DFT results

1. Ba3GeSi2O9 (P1): r²SCAN bulk modulus B 63 GPa